First-principles data

| compound | case | functional | d(Sn–F) for the bond formed by the reaction [Å] | bond order (Mayer) of the Sn–F bond formed on going from reactants to products |
|---|---|---|---|---|
| TiF4 + SnCl4 → TiClF3 + SnCl3F ligand-exchange transition state in the gas phase | 2-step reaction in the singlet state, step 1 | ωB97X-D3(BJ) | 2.06 | 0.42 |